Simulation summary

- WPt2S4Se2 [P3m1]: MS-PBEl 589 nm reflectivity 37.90 %, index of refraction n for 589 nm light 3.434, extinction coefficient k at 589 nm 1.568, index of refraction n for 193 nm light 2.293, extinction coefficient k at 193 nm 1.762
- MgCuSTe [P4/mmm], at p = 3 GPa: MS-B86bl (remark: doubtful) 589 nm reflectivity 14.46 %
- TaCo2Al5 [I4/mmm], at p = 3 GPa: r2SCAN 589 nm reflectivity 54.01 %, index of refraction n for 589 nm light 3.847, extinction coefficient k at 589 nm 3.156, index of refraction n for 193 nm light 1.778, extinction coefficient k at 193 nm 2.686
- SrP3 [C2/m], at p = 2 GPa: PBEsol 589 nm reflectivity 40.61 %, index of refraction n for 589 nm light 4.179, extinction coefficient k at 589 nm 1.151, index of refraction n for 193 nm light 1.761, extinction coefficient k at 193 nm 2.502
- TaV2Ge2 [P4/mbm], uniaxial ε_[100] = +2%, ε⊥ = 0: r2SCAN 589 nm reflectivity 52.69 %, index of refraction n for 589 nm light 3.163, extinction coefficient k at 589 nm 3.068, index of refraction n for 193 nm light 2.332, extinction coefficient k at 193 nm 2.679
- TaMnNi5Rh [Pmmm]: SCAN 589 nm reflectivity 61.99 %, index of refraction n for 589 nm light 4.743, extinction coefficient k at 589 nm 4.115, index of refraction n for 193 nm light 1.210, extinction coefficient k at 193 nm 2.207
- Ag2AuCu5 [Amm2]: PBEsol 589 nm reflectivity 71.10 %, index of refraction n for 589 nm light 1.145, extinction coefficient k at 589 nm 3.353, extinction coefficient k at 193 nm 1.474
- VMo2 [P21/m]: LDA 589 nm reflectivity 62.71 %, index of refraction n for 589 nm light 3.971, extinction coefficient k at 589 nm 4.229, index of refraction n for 193 nm light 0.735, extinction coefficient k at 193 nm 2.872
- LuInSc2Tl4Se8 [C2/m], at p = 2 GPa: PBEsol 589 nm reflectivity 39.69 %, index of refraction n for 589 nm light 4.298, extinction coefficient k at 589 nm 0.661, index of refraction n for 193 nm light 1.050, extinction coefficient k at 193 nm 2.090
- ordered Mg0.5Zn0.5GaAlO4 [Imm2]: G0W0+BSE 589 nm reflectivity 9.072 %, index of refraction n for 589 nm light 1.862
- Ni3AlSn2 [P4/mmm], at 2.5 GPa: PBEsol 589 nm reflectivity 54.31 %, index of refraction n for 589 nm light 2.535, extinction coefficient k at 589 nm 3.114, index of refraction n for 193 nm light 1.232, extinction coefficient k at 193 nm 2.679
- PtCo3Al4 [P4/mmm], under uniaxial strain of +1.5% in the [110] direction: PBEsol 589 nm reflectivity 47.49 %, index of refraction n for 589 nm light 2.606, extinction coefficient k at 589 nm 2.617, index of refraction n for 193 nm light 2.148, extinction coefficient k at 193 nm 2.344
- YPd2Sn2 [I4/mmm], at the lattice parameters of YPd2Ge2: PBEsol 589 nm reflectivity 48.44 %, index of refraction n for 589 nm light 1.758, extinction coefficient k at 589 nm 2.456, index of refraction n for 193 nm light 1.697, extinction coefficient k at 193 nm 1.861
- La2Mg5Si3 [P4mm]: PBEsol 589 nm reflectivity 55.00 %, index of refraction n for 589 nm light 3.357, extinction coefficient k at 589 nm 3.295, index of refraction n for 193 nm light 0.718, extinction coefficient k at 193 nm 2.102
- CdHfF6 [P4/mmm], biaxial ε∥ = -0.75%, (001) plane: PBEsol (remark: doubtful: the smearing may have much effect on the result) 589 nm reflectivity 2.933 %, index of refraction n for 589 nm light 1.413, extinction coefficient k at 589 nm 0.002
- Mg4IrPtAl2 [P-6m2]: PBEsol 589 nm reflectivity 54.30 %, index of refraction n for 589 nm light 3.095, extinction coefficient k at 589 nm 3.213, extinction coefficient k at 193 nm 1.745
- Ta4Fe5Ge [P4/mmm], at the lattice parameters of V4Fe5Ge: r2SCAN 589 nm reflectivity 53.55 %, index of refraction n for 589 nm light 4.425, extinction coefficient k at 589 nm 2.945, index of refraction n for 193 nm light 2.124, extinction coefficient k at 193 nm 3.036
- ZrHf2Al4 [I4/mmm]: r2SCAN 589 nm reflectivity 49.95 %, index of refraction n for 589 nm light 3.330, extinction coefficient k at 589 nm 2.804, index of refraction n for 193 nm light 1.605, extinction coefficient k at 193 nm 2.612
- rocksalt SnTe: TM 589 nm reflectivity 70.92 %, index of refraction n for 589 nm light 3.044, extinction coefficient k at 589 nm 5.050, index of refraction n for 193 nm light 1.302, extinction coefficient k at 193 nm 2.256 [experimental value: refractive index = 6.5 (at 1000 nm, 298 K)]
- TiV2MoO6 [R3]: PBEsol 589 nm reflectivity 52.34 %, index of refraction n for 589 nm light 2.620, extinction coefficient k at 589 nm 2.981, index of refraction n for 193 nm light 2.275, extinction coefficient k at 193 nm 1.016
- Mo3PtB4 [Pmmm]: optB88-vdW 589 nm reflectivity 62.58 %, index of refraction n for 589 nm light 3.209, extinction coefficient k at 589 nm 4.073, index of refraction n for 193 nm light 1.925, extinction coefficient k at 193 nm 2.338
- TaCo2Pd [Pmmn]: PBEsol 589 nm reflectivity 57.97 %, index of refraction n for 589 nm light 3.584, extinction coefficient k at 589 nm 3.619, index of refraction n for 193 nm light 1.199, extinction coefficient k at 193 nm 2.178
- Cu2GeS3 [Imm2]: PBEsol 589 nm reflectivity 27.68 %, index of refraction n for 589 nm light 2.887, extinction coefficient k at 589 nm 0.926, index of refraction n for 193 nm light 2.147, extinction coefficient k at 193 nm 1.640
- Ni5CdAs [P4/mmm]: PBEsol 589 nm reflectivity 61.00 %, index of refraction n for 589 nm light 2.293, extinction coefficient k at 589 nm 3.560, index of refraction n for 193 nm light 1.457, extinction coefficient k at 193 nm 1.867